formula, system, method, remark, result
Al vacancy near the interface of SiO₂ on polar Al₀.₂₅Ga₀.₇₅N surfaces, "at 5.8 Å into Al₀.₂₅Ga₀.₇₅N off interface 1, the Al₀.₂₅Ga₀.₇₅N (0001) metal-polar face bordering SiO₂, with bonds to 4 N", r2SCAN meta-GGA, one site in one model; the defect moves or rebonds away from this site; not converged with the cell's size; an unsure charge correction; a broken-symmetry spin state; the same calculation in HSE06 missed its lab check, U_eff (q = +2) -0.31 eV
O vacancy in the near-interface region of amorphous HfO₂ on a single MoS₂ layer, "4-coordinated site (all Hf) in amorphous HfO₂, 3.0 Å away from interface 2", TASK, one site in one model; a nearby site is lower; a lower state of another sort isn't counted; a lower structure may be missing; the same calculation in HSE06 missed its lab check, U_eff (q = +1) 0.08 eV
Si on Hf's site near the interface of monoclinic HfO2(001) on amorphous SiO2, "1.3 Å into the monoclinic HfO2 from interface 1, at a site bonded to 7 O", r2SCAN meta-GGA, one site in one model; involves a charge at which the stack's own anions bond to each other; the same calculation in HSE06 missed its lab check, U_eff (q = +1) 0.02 eV
O vacancy near the interface of SiO₂ on relaxed Si₀.₂₅Ge₀.₇₅(001), "2-coordinated site (all Si) in amorphous SiO₂, 0.0 Å away from interface 1", HISS, one site in one model; the same calculation in HSE06 missed its lab check, U_eff (q = -1) -2.23 eV
C vacancy near the SiO₂ interface on both polar faces of 4H-SiC (model 3), "interface 1: SiO₂ on Si-face 4H-SiC(0001), depth in SiC: 1.2 Å, nearest neighbors of site: 4 Si", HISS, one site in one model; the defect moves or rebonds away from this site; the same calculation in HSE06 missed its lab check, U_eff (q = +1) -0.24 eV; U_eff (q = 0) 1.61 eV
an O vacancy near the interface of amorphous La2O3 on amorphous HfO2, "4.3 Å into the amorphous HfO2 from interface 1, at a site bonded to 3 Hf", HISS, one site in one model; a nearby site is lower; a lower state of another sort isn't counted; includes a wider rearrangement of the stack; a lower structure may be missing; the same calculation in HSE06 missed its lab check, U_eff (q = +1) 0.65 eV
H interstitial close to the Si(001)/Si₂N₂O interface, "depth of 4.5 Å in amorphous Si₂N₂O from interface 2, 1 N neighbor(s) in charge state +1, 1 N neighbor(s) in charge state -1", TASK, "one site in one model; its rebonding leaves an atom further out short of a bond; the H stays a proton, with its electrons on the stack's own atoms; its depth differs with its charge; the same calculation in HSE06 missed its lab check", U_eff (q = 0) -4.90 eV
interstitial-type O defect near the boundary of non-crystalline ZrO₂ on non-crystalline Al₂O₃, "in a-ZrO₂, 4.4 Å from interface 2, nearest neighbours 2 O + 1 Zr (q = +2) and 3 Zr (q = -2)", r2SCAN meta-GGA, one site in one model; includes a wider rearrangement of the stack; the defect moves or rebonds away from this site; its depth differs with its charge; the same calculation in HSE06 missed its lab check, U_eff (q = -1) -0.13 eV
Ga vacancy near the interface of a HfO₂ layer on a GaN(0001) substrate, "3.5 Å into GaN from interface 1, Ga-polarity (0001) face of GaN touching HfO₂, 4 bonds to N", HISS, one site in one model; the defect moves or rebonds away from this site; includes a wider rearrangement of the stack; the same calculation in HSE06 missed its lab check, U_eff (q = +2) 1.01 eV
interstitial O in amorphous In-Ga-Zn oxide (In:Ga:Zn = 3:1:1), "at a site where it rests at charge 0 as a peroxide ion, with O bonded to In at 2.26 Å, In at 2.29 Å, In at 2.31 Å, and O bonded to In at 2.27 Å, In at 2.28 Å", DD-PBE0, "a learned potential made the glass; not checked against measurements, and a related check on crystals missed; a single hole may be bound too weakly; one site in one model; includes a lasting rearrangement of the glass", effective correlation energy U_eff -0.49 eV
Ge on Ga's site near the interface of amorphous Al2O3 on amorphous InGa3Zn2O8, "0.6 Å into the amorphous InGa3Zn2O8 from interface 1, at a site bonded to 4 O", HISS, one site in one model; the same calculation in HSE06 missed its lab check, U_eff (q = 0) -1.41 eV
As_Al near the Al₂O₃/In₀.₅Ga₀.₅As(001) heterointerface on the cation-terminated face, "5.8 Å into the amorphous Al2O3 from interface 1, the upper cation-terminated (001) face of In0.5Ga0.5As against Al2O3, at a site bonded to 5 O", HISS, one site in one model; includes a wider rearrangement of the stack; not converged with the cell's size; the same calculation in HSE06 missed its lab check, U_eff (q = +1) -2.51 eV